DFT results

CaMgO$_{4}$ [P2$_{1}$/c, No. 14] by PBEsol (remark: doubtful) => conduction-band effective mass 2.47 m0
(100) WIrO$_{4}$ surface [P$\bar{4}$2$_{1}$m, No. 113], slab thickness = 4.6 Å by CHGNet 0.3.0 (machine-learned potential) => surface energy per unit area 0.9 J/m²
InB$_{2}$N$_{3}$ [P3m1, No. 156], germanium atom occupying an indium lattice site (site 2 of 2), 1/8 substitution by MACE-MPA-0 (machine-learned potential) => substitution energy -2.2 eV
Ga5AlN5P [R3] by PBEsol => a-axis lattice constant 5.683 angstrom, lattice constant c 16.02 angstrom
(100) MnP-type platinum silicide surface, slab thickness = 16.8 Å by PET-OMAD-S (machine-learned potential) => surface energy per unit area 1.6 J/m²
(010) Si$_{3}$Ge$_{2}$Sn surface [Imm2, No. 44], 6.0-Å-thick slab passivated with hydrogen by PBEsol => EA 3.5 eV
In3GaP4 [P-43m] by RPBE => energy relative to the composition-weighted average of InP and GaP in their F$\bar{4}$3m forms 14.35 meV atom⁻¹
(0001) β-silicon nitride surface, slab thickness = 4.3 Å by HSE06@PBE => computed minimum vertical band gap 2.849 eV [experiment: bulk Si3N4 (c (cubic), Fd-3m): band gap 4.8 eV]
rutile-type zirconium dioxide, fluorine atom occupying an oxygen lattice site, +1% equibiaxial strain parallel to (001), F doping level 12.5% by LDA (remark: doubtful) => net spin magnetisation per cell 0.398 μB, largest single-site spin moment (m$_{max}$) 0.171 μB
iridium oxide [P4$_{2}$/mnm, No. 136], nitrogen atom occupying an oxygen lattice site, 1/16 substitution by PBEsol (remark: doubtful: it includes the strain energy of another functional's geometry) => substitution energy 1.7 eV
Ag2In2Te3Se [Fmm2] by PBEsol => density 5.981 g/cc, average nearest-neighbor distance ⟨d$_{NN}$⟩ 2.663 angstrom, a-axis lattice constant 8.827 angstrom, lattice parameter b 8.949 angstrom, lattice constant c 12.75 angstrom, average bond length from Te to its 4 closest atoms 2.775 angstrom
GeO2 [I41/amd] by PBEsol => a-axis lattice constant 3.722 angstrom, lattice constant c 9.106 angstrom, density 5.508 g/cc, average nearest-neighbor distance ⟨d$_{NN}$⟩ 1.878 angstrom, average bond length from Ge to its 6 closest atoms 1.895 angstrom [experiment: GeO2 (phase not stated): density 4.28 g/cm³]